Computed values

amorphous InGaZnO4 of low density (4.75 g/cm³), Zn atom (bonded to 4 O; 2.97 Å from the defect) at an O vacancy (charge 0; the missing O was bonded to 2 In and 1 Ga; nearest metals In at 1.5 Å, Ga at 1.9 Å, Zn at 3.0 Å, In at 3.1 Å and Ga at 3.4 Å)
functional: LAK on r2SCAN geometries
remark: such values missed their lab check; a learned potential made the glass; includes a lasting rearrangement of the glass
quadrupole coupling C_Q of ⁶⁷Zn: 21.5 MHz